Mg8Ag6AlSn [I4/mmm] by HISS -> near-Fermi-level density of states (DOS, window half-width ≈ 0.4 eV) 0.261 states/eV per atom
orthorhombic Au2BaSnSr [Imm2], Imm2-type order, 47% pairs of dissimilar atoms by rev-vdW-DF2 -> near-Fermi-level density of states (DOS, window half-width ≈ 0.4 eV) 0.403 states/eV per atom
triclinic C5H6N2Se4 [P-1], under an applied pressure of 6 GPa by r²SCAN+D3(BJ)-ATM -> near-Fermi-level density of states (DOS, window half-width ≈ 0.4 eV) 0.067 states/eV per atom
orthorhombic FeO4Se [Cmcm] by HSE06 (remark: not the ground state; doubtful: it relaxed to a cell whose proportions differ from the given one's by over 8%) -> near-Fermi-level density of states (DOS, window half-width ≈ 0.4 eV) 0.028 states/eV per atom, spin polarization near EF -22.26 %, largest local magnetic moment (spin contribution) 4.138 Bohr magnetons